Calculated properties

Task: estimate the DFT-r2SCAN result for Al₄Pt₂Co (space group R3̄m) (remark: without LO-TO splitting).
Answer: maximum zone-center phonon frequency (no LO-TO splitting) 350 cm^-1

Task: estimate the PET-OMAD-S (machine-learned potential) result for ScY₃Mg₂ (space group P4/mmm) (uniaxially strained by -3% along [100]) (remark: without LO-TO splitting).
Answer: maximum zone-center phonon frequency (no LO-TO splitting) 222 cm^-1

Q: What does OFR2 give for GaInMg₂Ba (space group I4mm)?
A: The mean atomic volume is 27.0 Å^3/atom.

Task: estimate the DFT-HSE06 result for IrPdLaGe₂ (space group I4̄m2).
Answer: near-Fermi-level density of states (DOS, window half-width ≈ 0.2 eV) 0.614 states/eV per atom

Task: estimate the HISS result for Cs₂TeCl₄Br₂ (space group I4/mmm) (remark: without LO-TO splitting).
Answer: maximum zone-center phonon frequency (no LO-TO splitting) 282 cm^-1

Q: What does N12 give for MgBi2O6 (space group P42/mnm) (+3% uniaxial strain along [001])?
A: The lowest optical phonon frequency at Γ (imaginary shown as negative) is 53.47 cm^-1.

Q: What does DFT-r2SCAN give for BaPb3O4 (space group I4mm) (-0.75% uniaxial strain along [100])?
A: The strain energy E_s is 0.336 meV/atom and the σ (uniaxial, tension positive) is -0.664 GPa.

Q: What does DFT-PBEsol give for VNa₃S₂Se₂ (space group Fmm2)?
A: The m_e* is 0.86 m_e.

Q: What does MACE-MPA-0 (machine-learned potential) give for Al₃CuIr (space group I4mm)?
A: The elastic stiffness c11 is 220.0 GPa, the elastic stiffness c12 is 96.72 GPa, the elastic stiffness c13 is 96.36 GPa, the elastic stiffness c33 is 135.2 GPa and the elastic stiffness c44 is -28.22 GPa.

Q: What does r²SCAN+SOC give for AlTaSi (space group Fdd2)?
A: The near-Fermi-level density of states (DOS, window half-width ≈ 0.2 eV) is 0.278 states/eV per atom.

Q: What does rigid-ion Morse (force field) give for zincite (ZnO) (+2.4% equibiaxial strain in (101̄0))?
A: The strain energy E_s is 6.722 meV/atom and the mean in-plane stress σ_∥ (positive = tensile) is 3.917 GPa.

Q: What does r²SCAN+rVV10 give for CuAsSe (space group Pnma)?
A: The near-Fermi-level density of states (DOS, window half-width ≈ 0.4 eV) is 0.129 states/eV per atom.